Simulation summary

baddeleyite (zirconium dioxide), chlorine atom occupying an oxygen lattice site, charge +2, spin 1/2, on the O site with 3 Zr at a mean 2.09 Å, about C1 symmetry, nucleus: Zr with 6 O at 2.03 to 2.20 Å and 1 Cl at 2.48 Å, 4.2 Å from the atom with the most spin / DD-PBE0 on HSE06 geometries (remark: this charge is never the stable one; the isotropic part lacks core polarization) / ⁹¹Zr anisotropic hyperfine coupling constant b (A∥ = a + 2b) -0.14 MHz